DFT results

| formula | symmetry | system | method | remark | result |
|---|---|---|---|---|---|
| ZrSi2 | Cmcm | added Ge atom, having taken the site of one Si, which it pushed off | r2SCAN | - | Bader charge on Ge -0.63 e; Ge site moment, m(Ge) 0 μB; trace of the relaxation volume tensor 17.6 Å^3; shortest Ge-Si interatomic distance 2.51 Å; shortest Ge-Zr interatomic distance 2.81 Å |
| VN | P6̄m2 | germanium on the vanadium site | r2SCAN | - | Bader charge on Ge 1.40 e; Ge site moment, m(Ge) 0 μB; trace of the relaxation volume tensor 2.9 Å^3; shortest Ge-N interatomic distance 2.12 Å; shortest Ge-V interatomic distance 2.66 Å |
| Ta₂N | P3̄1m | germanium on the nitrogen site, the lowest of the inequivalent sites | r2SCAN | - | Bader charge on Ge -1.44 e; Ge site moment, m(Ge) 0 μB; trace of the relaxation volume tensor 16.4 Å^3; shortest Ge-Ta interatomic distance 2.40 Å |
| Ge on Cu's site in amorphous Cu50Ta50 | - | mean over sites | r2SCAN | a learned potential made the glass | Bader charge of Ge -0.80 e; atoms-in-molecules (AIM) volume of Ge 16.1 Å^3; magnetic moment of the germanium atom, m(Ge) 0 μB; shortest Ge–X distance (X = any atom) 2.38 Å |
| bare Ge(100), with buckled dimers (p(2×2)) | - | surface Ge atom (bonded to 3 Ge, and to C of the adsorbate; 0.6 Å below the adsorbate-free surface's top heavy atom) beside intact adsorbed CF3COOH, coverage 0.78 per nm² | r²SCAN on r²SCAN+rVV10 geometries | - | Q_Bader of Ge (ground state) 0.28 e; final-state Bader charge of Ge, including the core-hole charge -0.04 e |